DFT results

## HfCp(NMe2)3 adsorbed on bare CoSi2(111), ending in a Si-Co-Si trilayer, coverage 0.91 per nm², intact
r2SCAN+rVV10 results
remark: partly dissociated, with a bond stretched by over 18%
change in surface work function due to the adsorbate: -1.15 eV

## AlH(Me-amd) adsorbed on Al-terminated NiAl(100), Me-amd: N,N'-dimethylacetamidinate
rev-vdW-DF2 results
ΔΦ (after minus before adsorption) at one adsorbate per 1.0 nm²: -0.33 eV
largest harmonic frequency of the adsorbed species: 3001 cm⁻¹

## Zr(NEtMe)4 adsorbed on bare Al(111), molecular adsorbate, areal density 0.69 nm⁻²
r2SCAN+rVV10 results
change in surface work function due to the adsorbate: -1.23 eV

## atomic H adsorbed on Al-terminated γ-TiAl(110) precovered with 19.0 Ti per nm², lateral cell area: 1.37 nm²
rev-vdW-DF2 results
remark: the surface itself rearranges; the layer rearranges into a lower form than its reference
ΔΦ (after minus before adsorption): 0.00 eV
largest harmonic frequency of the adsorbed species: 1038 cm⁻¹

## Ti(OiPr)4 adsorbed on bare Ti(0001), coverage 0.64 per nm², intact
r2SCAN+rVV10 results
remark: partly dissociated, with a bond stretched by over 18%; the slab's magnetism is unchecked; the slab's magnetism is probably much exaggerated; at best metastable, as a reacted form is lower in r2SCAN+rVV10
change in surface work function due to the adsorbate: -1.51 eV
unsigned net spin moment of the adsorbate by Hirshfeld population analysis: 1.21 μ_B

## C2 on Al/Rh-terminated RhAl(110) with 15.8 preadsorbed Al atoms/nm², lateral cell area: 1.01 nm²
rev-vdW-DF2 results
remark: the surface itself rearranges
ΔΦ (after minus before adsorption): 0.06 eV
largest harmonic frequency of the adsorbed species: 1600 cm⁻¹